DFT results

| formula | space group | case | method | result |
|---|---|---|---|---|
| Sr3NiOs2O9 | P-3m1 | (01-12) surface | r2SCAN | surface energy γ 1.17 J/m2 |
| YPt2Al2 | No. 129 | - | r2SCAN | magnetization M 0.00 μB/atom |
| D019 Ni3Sn | - | element: Sn | r2SCAN, calibrated | ¹¹⁹Sn Mössbauer isomer shift 1.30 mm/s |
| Ca8Fe3N8 | No. 12 | - | r2SCAN, from the Fermi surface | average Drude plasma frequency 0.96 eV |
| NaTa3O8 (0 0 1) surface | No. 14 | - | r2SCAN | E_vac − E_VBM 8.17 eV |
| ZrWO4 | No. 13 | - | HSE06, on the structure from r2SCAN+U, of the electrons alone, at long wavelengths | optical index n 2.346; optical birefringence 0.138 |
| La2Fe2Si2N | No. 12 | - | r2SCAN+DMFT at 600 K with no U on the anions and a fixed double counting | DMFT luminous transmittance of a 10 nm thick metallic film 28 %; Eg from paramagnetic DMFT optics 0.0 eV; ratio of DMFT to DFT optical spectral weight up to 0.5 eV 100 %; optical absorption coefficient α at λ = 5000 nm (DMFT) 19.1 per μm; reflectance at a wavelength of 5000 nm from dynamical mean-field theory 77 %; solar absorptance αs of a planar surface (DMFT) 48.8 % |
| walstromite (BaCa2Si3O9) | - | - | HSE06 | calculated bandgap energy 6.51 eV |